First-principles data

- α-cristobalite SiO2(101) with 4.9 single silanols per nm², etch step (*O)3SiCl + HF(g) → (*O)3SiF + HCl(g) (HF replacing Cl), 1.63 nm² cell: rev-vdW-DF2//r2SCAN+rVV10 (remark: not checked against measurements) binding energy of the reactant to the surface (negative if bound) -0.65 eV, energy of the separated products relative to the separated reactants -0.46 eV, energy of reaction from infinitely separated reactants to surface-bound products prior to desorption -0.77 eV, desorption energy of the gas-phase product 0.31 eV
- Cl-terminated Si(100)-(2×1) (one Cl per dimer atom), etch step (*Si)2(*SiCl)Si• + CH3F(g) → (*Si)2(*SiCl)SiF + CH3(g) (the dangling bond taking F from CH3F), in-plane cell area of 1.18 nm²: r2SCAN+rVV10 (remark: not checked against measurements) binding energy of the reactant to the surface (negative if bound) -0.20 eV, energy of the separated products relative to the separated reactants -0.99 eV, energy of reaction from infinitely separated reactants to surface-bound products prior to desorption -1.08 eV, desorption energy of the gas-phase product 0.10 eV